Q: What does GFN1-xTB (tight binding) give for GeC in P3m1?
A: The cell volume per atom is 12.4 Å³ per atom.

Q: What does vdW-DF-C09 give for the Zr-Pd-Au-In compound ZrPdAuIn in F-43m ((111) biaxial strain, ε∥ = +2%, ε⊥ = 0)?
A: The DOS near EF (about ±0.2 eV) is 0.461 states/eV per atom and the Fermi-surface average of vF is 5.650 10⁵ m/s.

Q: What does DFT-PBEsol give for the zinc silver antimonide ZnAgSb in P6_3mc?
A: The ρ is 7.710 g/cm3, the mean nearest-neighbour (NN) spacing is 2.740 Å, the cell length a is 4.278 Å, the c lattice constant is 8.018 Å and the average of the 7 shortest interatomic distances from the Ag site is 2.772 Å.

Task: estimate the DFT (LDA) result for the vanadium copper nitride V3CuN in Pm-3m.
Answer: K0 252 GPa

Q: What does DFT-PBEsol give for the potassium nickel hydride K2NiH4 in I4/mmm (strained +2.25% in shear between [001] and [100])?
A: The theoretical lowest direct band-gap energy E_dir is 1.432 eV.

Task: estimate the DFT-r2SCAN result for IrCo5Pt2 in Amm2.
Answer: spin polarization P close to the Fermi level -34.73 % and largest local spin magnetic moment μ_spin 2.104 Bohr magnetons

Q: What does DFT (LDA) give for GaO in P41212?
A: The cell volume per atom is 15.9 Å³ per atom.

Q: What does DFT-r2SCAN give for ordered Mo0.5W0.5N2 in P-6m2 ((11-20) in-plane biaxial strain of +1%) (remark: doubtful)?
A: The effective mass of electrons is 0.55 m_0.

Task: estimate the PET-OMat-S (machine-learned potential) result for the lanthanum nickel nitride La3Ni2N6 in I4/mmm.
Answer: Hill shear modulus 54.51 GPa, VRH Young's modulus 146.2 GPa, elastic stiffness coefficient c11 222.0 GPa, elastic stiffness coefficient c12 142.9 GPa, elastic stiffness coefficient c13 95.78 GPa and elastic stiffness coefficient c33 265.9 GPa

Q: What does DFT (LDA) give for Ga3AlSb4 in Cm?
A: The cell volume per atom is 27.9 Å³ per atom.

Q: What does WC give for Co in Fm-3m (-1% uniaxial strain along [001])?
A: The net magnetic moment μ is 1.63 μB per atom.
Experiment gives unstrained Co (fcc, Fm-3m) a saturation moment per atom of 1.7 μB (bulk phase value).

Task: estimate the mBEEF result for α-GaAgO2.
Answer: theoretical lowest direct band-gap energy E_dir 2.290 eV
Experimentally, GaAgO2 (β, cristobalite structure, Pna21) has a band gap of 2.18 eV.